First-principles data

Compound, Space group, System, Method, Remark, Relative energy vs. P4/mmm ordering [meV atom⁻¹]
Co3GaAl2, I4/mmm, I4/mmm order with 56% unlike pairs, SevenNet-0 (machine-learned potential), -, 1.741
CaSe₂Y, "R3̄m, rhombohedral", -, RPA@r2SCAN, -, 1.650
Zn6GaAl, Amm2, -, r2SCAN, doubtful: it includes the strain energy of another functional's geometry, -0.692
RuTi₃Zn₂, "I4/mmm, tetragonal", I4/mmm order with 67% unlike pairs, PBEsol, -, 47.73
Ni₂RuSi₅Ti₂, "P4mm, tetragonal", -, SevenNet-l3i5 (machine-learned potential), -, 56.85
Ba3CaS4, I4/mmm, -, r2SCAN, -, -4.277
V3MoC4, Imma, -, LDA, doubtful: it includes the strain energy of another functional's geometry, -6.444
Pb₄SSeTe₂, "Imm2, orthorhombic", -, LAK, doubtful: it includes the strain energy of another functional's geometry, -19.72
La₃Mg₄Sr, "Cmmm, orthorhombic", -, r2SCAN+SOC, doubtful: it includes the strain energy of another functional's geometry, -5.367
PdRu₃Sc₄, "I4₁/amd, tetragonal", -, LDA, doubtful: it includes the strain energy of another functional's geometry, 0.541
ZrNbZn6, Cmmm, Cmmm order, HSE06, doubtful: it includes the strain energy of another functional's geometry, -0.055
Sc2AsSb, Fd-3m, -, LDA, doubtful: it includes the strain energy of another functional's geometry, -50.83
Ga₆MgZr, "C2/m, monoclinic", C2/m order, r2SCAN+D3(BJ)-ATM, doubtful: it includes the strain energy of another functional's geometry, -0.531
Cu₆GeMg, "Cmmm, orthorhombic", Cmmm order, HSE06, doubtful: it includes the strain energy of another functional's geometry, 4.867
Pb₂SeTe, "Fd3̄m, cubic", -, GFN1-xTB (tight binding), -, -55.48
Pb3CdSe4, P4/mmm, P4mm order, HSE06, doubtful: it includes the strain energy of another functional's geometry, -0.002